Simulation summary

[r2SCAN+rVV10] pristine GaN(112̄0), reaction PH3(g) → PH2* + H* (dissociative adsorption; PH2 goes to the Ga atom and H to the N atom) at two bonded surface atoms (bare Ga and bare N), cell area 1.14 nm² (remark: charges from the smooth valence density): total Bader charge of the atoms that came from the gas (at the transition state) = 0.09 e, total Bader charge of the atoms that came from the gas (with the products adsorbed) = 0.13 e
[r2SCAN+rVV10] clean diamond(100)-(2×1) surface with symmetric dimers, etch step NF3(g) → F (on 1 C) + NF2 (near the surface, with no covalent bond to it) (NF3 breaking its N-F bond), cell area 1.01 nm² (remark: a structure isn't fully relaxed; r2SCAN+rVV10's magnetism here may be an artefact; charges from the smooth valence density): total Bader charge of the atoms that came from the gas (with the products adsorbed) = -0.69 e
[r2SCAN+rVV10] Cl-terminated α-cristobalite SiO₂(101) (4.9 Cl nm⁻²), etch step (*O)3SiCl + HCl(g) → (*O)2SiCl2 + *OH (HCl breaking the Si-O back bond), cell area 1.63 nm² (remark: charges from the smooth valence density): total Bader charge of the atoms that came from the gas (at the transition state) = -0.04 e, total Bader charge of the atoms that came from the gas (with the products adsorbed) = -0.07 e
[r2SCAN+rVV10] pristine AlN(101̄0), reaction CBr4(g) → CBr3* + Br* (dissociative adsorption; CBr3 goes to the Al atom and Br to the N atom) at two bonded surface atoms (bare Al and bare N), cell area 1.23 nm² (remark: a much lower form of the product may exist; charges from the smooth valence density): total Bader charge of the atoms that came from the gas (after the step, with any gaseous product gone) = -0.88 e
[r2SCAN+rVV10] unpassivated β-Ga₂O₃ (010) surface, etch step HBr(g) → Br (on 2 Ga) + H (on 1 O) (HBr splitting its H-Br bond, starting over Ga and O), cell area 1.37 nm² (remark: the surface is metastable, as it has a lower form; charges from the smooth valence density): total Bader charge of the atoms that came from the gas (with the products adsorbed) = 0.17 e